First-principles data

We ran ωB97X-D3(BJ) on gaseous Si(nPr)Cl⁺ (doublet, cation of: chloro(propyl)silicon) and found that its Si–C distance (center to ligand) is 1.873 Å, its Si–Cl interatomic distance is 1.984 Å and its θ(C–Si–Cl) is 116 deg. When a single F atom interacting with a free-standing graphene sheet with one C vacancy is calculated with rev-vdW-DF2 on r2SCAN+rVV10 geometries (remark: barely checked against measurements), the adsorption energy at the most favorable site (isolated-atom reference, positive if exothermic) is 4.91 eV and the energy relative to ½ F2 (at its deepest site) is -3.74 eV. We ran HSE06 on r2SCAN geometries on an O atom (neighbours Zn at 1.95 Å (which has 4 O), In at 2.10 Å (6 O), In at 2.14 Å (6 O); H at 2.27 Å; 2.27 Å from the defect) at interstitial H (charge 0; as H on metal; nearest metals Zn at 1.8 Å, Zn at 1.9 Å, Zn at 2.4 Å, In at 2.6 Å and In at 2.9 Å) in amorphous In-Zn oxide (In:Zn = 2:1) (remark: a learned potential made the glass; the structure isn't a minimum in HSE06; this form is never the stable one in HSE06) and found that its ¹⁷O isotropic hyperfine coupling constant is -32.0 MHz, its smallest-magnitude principal value of the ¹⁷O hyperfine tensor is -1.0 MHz, its ¹⁷O hyperfine coupling Ayy (intermediate-magnitude principal value) is -2.0 MHz and its ¹⁷O HFC tensor principal value of greatest magnitude is -94.0 MHz. When P42/nmc-phase ZrO2 with 6.25% Gd and 3.12% Ge cation substitution, compensated by vacancies on 1.56% of the O sites (zero stress, one Zr29Gd2GeO63 special quasirandom structure (SQS)) is calculated with HSE06 on r2SCAN+rVV10 geometries (remark: not checked against measurements; 4f levels left out), the highest occupied electronic level measured from that of the polar Pca2_1 structure, with energies lined up at the anions is -0.17 eV and the conduction band minimum relative to that of the polar Pca21 phase (aligned at the anions) is 0.31 eV. We ran r²SCAN on amorphous indium zinc oxide (In:Zn = 5:1 in atomic ratio) with interstitial hydrogen (charge state +1, H forms a hydroxyl on an O with three In neighbours (2.14, 2.22, 2.33 Å), nearest other O 1.68 Å from H) (remark: a learned potential made the glass; this method's wavenumbers just missed their lab check) and found that its harmonic O-H stretching frequency is 2997 1/cm, its O–H bond length is 1.001 Å and its Bader charge of the hydrogen atom is 0.61 e. We ran DD-RSH-CAM on an arsenic interstitial in Al7BN8 [Cm, monoclinic] (atomically ordered alloy) (remark: a lower state may be missing; a further charge may be stable; the carriers may be the host's own; a charge may not be stable; this method missed its lab check) and found that its lowest stable charge state is -3 e. When P42/nmc tetragonal Hf0.5Zr0.5O2, Bi on 12.5% of cation sites, compensating O vacancies on 3.12% of O sites (zero stress, one Hf14Zr14Bi4O62 special quasirandom structure (SQS)) is calculated with DFT-LDA (remark: the same calculation in r2SCAN+rVV10 missed its lab check; the tetragonal cell is distorted, and is tetragonal only on average), the relative energy (polar Pca2_1 phase = 0) is -24.6 meV per formula unit. When the gas-phase ion-pair formation e⁻ + TaHCl → TaCl⁺ + H⁻ + e⁻ is calculated with r2SCAN-D4//ωB97X-D3(BJ) (remark: not checked against measurements; a ground state's spin is unsure), the thermodynamic threshold (T = 0 K) is 9.65 eV. We ran HSE on Al on In's site next to C on O's site in bixbyite In2O3 [Ia-3] (in its lowest form at each charge) (remark: not checked against measurements) and found that its lowest of the three principal elastic dipole components, charge +4, Fermi level pinned to the VBM (positive = lattice dilation) is 9.9 eV, its intermediate principal component of the defect elastic dipole in charge state +4, Fermi energy at the valence-band maximum, positive for a defect that expands the host is 15.0 eV and its largest elastic dipole eigenvalue at charge +4, Fermi energy at the valence-band maximum (positive if the lattice expands) is 24.2 eV. We ran r2SCAN+rVV10 on atomic H adsorbed on β-Si3N4(0001) with 6.0 Cl and 6.0 NH per nm² (adsorbate density 0.67 nm^-2) (remark: not checked against measurements) and found that its electronic adsorption energy ΔE_ads, exothermic negative is -0.08 eV and its adsorption energy per half H2 molecule consumed, free H2 as reference is 2.25 eV. We ran r2SCAN ΔSCF on a Zn atom (with a share of the trapped electrons; neighbours O at 1.93, 1.95 and 2.01 Å; nearest metal Zn at 2.62 Å; 4.1 Å from the defect) at interstitial H (charge -1; as a hydroxyl; nearest metals Zn at 2.5 Å, Ga at 2.6 Å, Zn at 2.6 Å, Ga at 2.8 Å and In at 2.8 Å) in amorphous phase of InGaZnO4 (270 K/ps quench) (remark: not checked against measurements; a learned potential made the glass; it may ionize in a larger cell; metals trap two of the electrons, and in HSE06 such forms are almost never as stable as charge +1; without the cell's charged background, about 0.2 eV higher per unit of positive charge) and found that its Zn 2p XPS binding energy shift vs. the mean over Zn atoms in the defect-free film is -0.38 eV. We ran binary-encounter-Bethe (BEB) theory on Hartree-Fock orbitals with an ωB97M-V threshold on gaseous ReOF5 (name: pentafluorooxorhenium) (remark: not checked against measurements; Hartree-Fock's electronic state may differ from DFT's) and found that its electron-impact ionisation rate coefficient for Maxwellian electrons at kT = 2 eV is 1.1e-17 m³/s, its electron-impact ionisation rate coefficient for Maxwellian electrons at kT = 3 eV is 2.2e-16 m³/s, its electron-impact ionisation rate coefficient for Maxwellian electrons at kT = 5 eV is 3.1e-15 m³/s and its electron-impact ionisation rate coefficient for Maxwellian electrons at kT = 10 eV is 3e-14 m³/s. We ran r²SCAN on a complex of carbon at the oxygen position and carbon at the oxygen position in monoclinic hafnium oxide (charge -2, at a 4-fold site of O and a 3-fold site of O, C1 symmetry, local vibrational mode: the 2nd highest of 2) (remark: its lab check passed, but had no case like this; may lie within the host's longitudinal optical band) and found that its ω_harm is 833 1/cm. When the reaction O-H* + Zr(NEtMe)4 → O-Zr(NEtMe)3* + HNEtMe (first ligand exchange) on α-Al2O3(0001), hydroxylated, 15.3 bridging OH groups/nm² (surface supercell of 1.37 nm²) is calculated with r2SCAN+rVV10, the d(H–N) at the TS (bond formed) is 1.21 Å, the d(Zr–O) at the TS (bond formed) is 2.20 Å, the transition-state interatomic distance of the O–H bond broken in the reaction is 1.31 Å, the transition-state interatomic distance of the Zr–N bond broken in the reaction is 2.29 Å and the lower bound on the size of the imaginary frequency along the reaction coordinate at the TS is 297 1/cm. We ran r2SCAN-D4/SMD//B3LYP-D4 with no outer waters on the aqueous conversion of [Hf(C6H5O2)(OH)(H2O)5]²⁺ (dodecahedral, singlet, ligand bound by 1 phenolic O and 1 phenolic OH, protonated at coordinated phenolic O) to [Hf(C6H4O2)(H2O)5]²⁺ (capped trigonal prismatic, singlet, ligand bound by 2 phenolic O) (balanced by liquid water; ligand, in any protonation state: catecholate) (remark: not checked against measurements) and found that its change in standard Gibbs free energy at 25 °C is -10.4 kJ mol⁻¹. When the isolated neutral K–Ba diatomic system (lowest-lying state found, unrestricted orbitals) is calculated with scalar-relativistic r2SCAN, the ⟨S²⟩(R = 2 Å) is 0.92, the ⟨S²⟩(R = 2.2 Å) is 0.97, the ⟨S²⟩(R = 2.4 Å) is 0.99, the ⟨S²⟩(R = 2.6 Å) is 1.01, the ⟨S²⟩(R = 2.8 Å) is 1.02 and the ⟨S²⟩(R = 3 Å) is 1.02. When gaseous SiHFI2 (name: fluorodiiodosilane) is calculated with ωB97M-V//ωB97X-D3(BJ), the E(cation//cation) − E(cation//neutral) is -0.44 eV. We ran DFT-LDA on a rutile TiO2 supercell (8 formula units) with 1 Al substituting for Ti and 1 F for O (most stable candidate in the search, -2% biaxially strained (001) layer with Cm symmetry, rutile prototype axes with b ≥ a) (remark: not checked against measurements; undoped rutile TiO2 comes out much too soft; includes local shifts around the defects) and found that its average Ti polar off-centering along a is 0.005 Å, its mean Ti polar displacement along the b axis is 0.005 Å, its average polar displacement of Ti along c is 0.047 Å and its P_ionic from formal oxidation states is 8.1 μC cm⁻². We ran RPBE on Ir5 cluster adsorbed on clean RuAl(110) (unreacted adsorbed state) (remark: the same calculation in r2SCAN+rVV10 missed its lab check; a larger cell may hold a lower, longer shape) and found that its energy of the heaped or upright form less the flat-lying form is 0.86 eV. We ran PBEsol on r2SCAN geometries on one Mo atom incorporated in the a-SiC:H network with 42% H (q = 0 e, averaged over the simulation cells) (remark: not checked against measurements; the glass is a bond-switching model; a saddle is unconfirmed; a lower path may be missing) and found that its effective migration barrier over 10 Å, measured from the lowest site is 3.89 eV. When single Zr atom on freestanding pristine monolayer 1H-MoTe2 (adsorbed state, 63-atom supercell of the sheet) is calculated with HSE06+rVV10 on r2SCAN+rVV10 geometries, the absolute HOMO level on the vacuum scale, atom side is -3.90 eV and the energy of the lowest unoccupied state referenced to the atom-side vacuum level is -3.30 eV. When an extra Ru atom in organosilicate glass (SiCOH) with one methyl group to each Si (Fermi level at mid-gap) is calculated with DD-PBE0 on r2SCAN geometries (remark: not checked against measurements; the glass is a bond-switching model; a higher charge may be more stable; this method may prefer other sites), the lowest-energy charge state is 1 e. When a Cl atom (in Cl2HSi; bonded to Si, and to Ta of the surface; one of 2 alike) of reacted SiHCl3 (split into Cl2HSi (on Ta) and Cl (on Ta)) on structurally distorted (100)-oriented cubic TaN with a bare surface (0.65 nm⁻² coverage) is calculated with r2SCAN ΔSCF on r2SCAN+rVV10 geometries (remark: its lab check passed, but had no case like this; the thin slab distorts; the surface is metastable, as it has a lower form; the slab is probably too thin, so it may be 0.4 eV off; other products may be lower), the Cl 2p3/2 XPS peak position on a Fermi-referenced binding-energy scale calibrated with one measured line is 200.35 eV. We ran ωB97X-D3(BJ) on gaseous SnMe3F (name: fluorotrimethyltin) and found that its net atomic charge of tin in the Hirshfeld scheme is 0.61 e, its sum of Hirshfeld atomic charges within each CH3 ligand is -0.09 e and its net atomic charge of fluorine in the Hirshfeld scheme is -0.34 e.